Simulation summary

Mn3SSe2 (space group C2/m) / DFT-LDA (remark: doubtful: it includes the strain energy of another functional's geometry) / formation energy: -0.12 eV per atom
ordered Sn$_{0.5}$Ge$_{0.5}$Se$_2$ (space group P$\bar{3}$m1, trigonal) / r2SCAN meta-GGA (remark: doubtful: it includes the strain energy of another functional's geometry) / formation energy: -0.23 eV per atom
GaAuSe$_2$ (space group P3m1, trigonal) / SCAN (remark: doubtful: it includes the strain energy of another functional's geometry) / formation energy: -0.22 eV per atom
AlTa$_3$C$_4$ (space group Cmmm, orthorhombic) / BLYP / formation energy: -0.46 eV per atom
BaSrIrO4 (space group I4mm) / LAK (remark: doubtful: it includes the strain energy of another functional's geometry) / formation energy: -2.18 eV per atom
BiTlCs$_2$F$_6$ (space group Fm$\bar{3}$m, cubic) / DFT-LDA (remark: doubtful: it includes the strain energy of another functional's geometry) / formation energy: -2.52 eV per atom
V$_3$Fe$_2$Ca$_5$O$_{14}$ (space group P1, triclinic) / PBE+U / formation energy: -2.74 eV per atom
CoPdSi$_4$ (space group R$\bar{3}$m, rhombohedral) / PET-OMat-S (machine-learned potential) / formation energy: -0.34 eV per atom
Al₁₂NiTm₂ (space group P4/nbm) / DFT (PBE) / formation energy: -0.26 eV per atom
B1 AgBr / PBE+D4 / formation energy: -0.50 eV per atom [measured: formation enthalpy = -100.37 kJ/mol (298 K)]
Pb2SSe (space group P3m1) / DFT (PBE) (remark: doubtful) / formation energy: -0.47 eV per atom
ordered Sn$_{0.5}$Ge$_{0.5}$S$_2$ (space group Cmmm, orthorhombic) / DFT (PBE) / formation energy: -0.06 eV per atom
SnPbO$_2$ (space group Pma2, orthorhombic) / rev-vdW-DF2 / formation energy: -1.34 eV per atom
ordered Sn$_{0.5}$Ge$_{0.5}$ (space group I$\bar{4}$m2, tetragonal) / DFT (PBEsol) / formation energy: 0.10 eV per atom
ordered PbSe$_{0.5}$Te$_{0.5}$ (space group R3m, rhombohedral) / DFT (PBE) (remark: doubtful: it includes the strain energy of another functional's geometry) / formation energy: -0.32 eV per atom
YSc2In2N5 (space group Amm2) / PET-OMAD-S (machine-learned potential) / formation energy: -1.08 eV per atom
CoScTe (space group P$\bar{4}$3m, cubic) / SevenNet-l3i5 (machine-learned potential) / formation energy: -0.34 eV per atom
ZrTi$_2$MnO$_6$ (space group R3, rhombohedral) / DFT (PBEsol) (remark: doubtful) / formation energy: -2.73 eV per atom
ordered CdSe$_{0.75}$Te$_{0.25}$ (space group R$\bar{3}$m, rhombohedral) / DFT (PBE) / formation energy: -0.43 eV per atom
GePb$_3$C$_3$Sn (space group P3m1, trigonal) / rev-vdW-DF2 (remark: doubtful: it includes the strain energy of another functional's geometry) / formation energy: 1.17 eV per atom
W$_2$Sn$_2$Se$_5$Te$_3$ (space group P3m1, trigonal) / rev-vdW-DF2 / formation energy: -0.11 eV per atom
NbSiC$_2$ (space group P6$_3$mc, hexagonal) / r2SCAN+rVV10+SOC / formation energy: 0.04 eV per atom
AlGa$_2$N$_3$ (space group P3m1, trigonal) / RPBE (remark: doubtful: it includes the strain energy of another functional's geometry) / formation energy: -0.63 eV per atom
TaTiGe$_2$ (space group P4/mmm, tetragonal) / DFT (PBEsol) / formation energy: -0.26 eV per atom